Ti2NbC2Si (space group P63mc); PET-OMAD-S (machine-learned potential); isotropic shear modulus μ (Hill approximation) 120.8 GPa; E_Hill 299.6 GPa; stiffness matrix element C11 319.8 GPa; stiffness matrix element C12 106.7 GPa; stiffness matrix element C13 137.5 GPa; stiffness matrix element C33 324.6 GPa
TiZr2S3Se3 (space group P3m1); MACE-MPA-0+D3(BJ) (machine-learned potential); isotropic shear modulus μ (Hill approximation) 21.54 GPa; E_Hill 55.21 GPa; stiffness matrix element C11 128.9 GPa; stiffness matrix element C12 28.98 GPa; stiffness matrix element C13 14.83 GPa; stiffness matrix element C33 48.79 GPa
IO2F (space group Cc), +3% biaxial strain in the (010) plane, other dimensions held; DD-r2SCANH; calculated smallest direct gap 4.593 eV
monoclinic SnPtS2TeSe (space group C2/m), -1.2% axial strain in the [010] direction; LDA; calculated smallest direct gap 0.750 eV
orthorhombic Ca2Pt2Sn (space group Immm); PET-MAD-S 1.6 (machine-learned potential); isotropic shear modulus μ (Hill approximation) 36.23 GPa; E_Hill 93.99 GPa; Poisson's ratio (Hill) 0.297; speed of sound (longitudinal, polycrystalline) 3.816 km s⁻¹; S-wave velocity of the polycrystalline material 2.051 km s⁻¹; Debye temperature derived from elastic moduli 240.7 K
Sc3ZnGa2 (space group P4/mmm); r²SCAN; intrinsic resistivity at 300 K 24.1 μΩ·cm
MgCd3S2Te2 (space group P3m1); MACE-MPA-0 (machine-learned potential); isotropic shear modulus μ (Hill approximation) 13.90 GPa; E_Hill 37.38 GPa; stiffness matrix element C11 58.86 GPa; stiffness matrix element C12 32.32 GPa; stiffness matrix element C13 28.07 GPa; stiffness matrix element C33 66.92 GPa
rhombohedral Hf2InN (space group R-3m); r²SCAN (remark: without LO-TO splitting); highest-frequency Γ mode without LO–TO splitting 525 cm-1
tetragonal BeInAlSe4 (space group I-4); mTASK; reciprocal of the direction-averaged inverse hole effective mass 0.484 m₀
cubic CH4 (methane) (space group I-43m), pressure: 2 GPa; PBEsol+D3(BJ); minimum optical phonon frequency ω_min at the Γ point (imaginary modes negative) 249.3 cm-1
FrAu2CuSe2 (space group C2/m), -1% uniaxial strain along [010]; r²SCAN; minimum optical phonon frequency ω_min at the Γ point (imaginary modes negative) 35.08 cm-1; average ε∞ 5.330; long-wavelength refractive index n∞ averaged over polarisation directions 2.309
Cd3ZnTe4 (space group R3m); MACE-MPA-0 (machine-learned potential); formation energy per atom -0.48 eV per atom
orthorhombic Sn2GeSi (space group Fmm2); LDA (remark: doubtful: it includes the strain energy of another functional's geometry); formation energy per atom 0.20 eV per atom
TlCaRhI6 (space group P312); PBEsol; formation energy per atom -0.93 eV per atom
monoclinic Ge4S2SeTe (space group Cm), pressure: 0.5 GPa; PBEsol; longest S–neighbour distance in the first coordination sphere 2.567 angstrom; change in cell volume -1.069 %
monoclinic AlB5P5As (space group Pm), +2% axial strain in the [010] direction; r²SCAN (remark: without LO-TO splitting); highest-frequency Γ mode without LO–TO splitting 761 cm-1
rhombohedral LiFePb2O6 (space group R3); HSE06 (remark: doubtful); atomic volume 12.0 Å^3/atom
orthorhombic WRh2Cu (space group Pmmm); PBEsol; atomic volume 13.5 Å^3/atom
trigonal Sr2Zn2O2SeTe (space group P3m1); PBEsol+D3; calculated energy band gap 0.72 eV
cubic Ti3TaN (space group Pm-3m); vdW-DF-cx; DOS within ~0.2 eV of EF 0.566 states/eV per atom; isotropic shear modulus μ (Hill approximation) 97.49 GPa; E_Hill 249.9 GPa; stiffness matrix element C11 290.2 GPa; stiffness matrix element C12 140.9 GPa; stiffness matrix element C44 116.5 GPa
tetragonal Mg2SSe (space group P-4m2), -2.4% axial strain in the [001] direction; HSE06; calculated smallest direct gap 3.901 eV
rhombohedral InGa2AlSb4 (space group R3m); AM05; atomic volume 30.5 Å^3/atom
cubic Ca3PBr3 (space group Pm-3m), -1% axial strain in the [001] direction; PBEsol; atomic volume 27.7 Å^3/atom
rhombohedral Pb3Sn2S2Se3 (space group R3m), -0.5% isotropic strain within the (11-20) plane; rev-vdW-DF2; atomic volume 28.2 Å^3/atom